Simulation summary

Within r²SCAN, a v_Ge× center (site 6 of 6) in Sn3Ge7Si2 in C2 (simulation box of 36 atoms) is found to have an avg. 1NN radial relaxation around the defect (+ outward, − inward) of -0.224 Å and a largest host-atom relaxation distance of 0.415 Å.
the NaMn3O6(010) surface in C2/m (film thickness 12.6 Å) was studied in SOGGA, where its calculated electronic band gap equals 0.00 eV.
A Ni_Co center in Heusler Co2MnGa in Fm-3m (1/16 substitution) was studied in LDA, where its density of states within about 0.4 eV of the Fermi energy equals 0.734 states/eV per atom, its spin polarization near the Fermi level equals 53.24 %, its total spin magnetic moment of the cell equals 33.39 Bohr magnetons and its largest atomic spin magnetic moment equals 2.665 Bohr magnetons.
Within LDA, the KGaH2(001) surface in Cmcm (film thickness 13.5 Å) is found to have a valence band maximum below the vacuum level of 2.62 eV.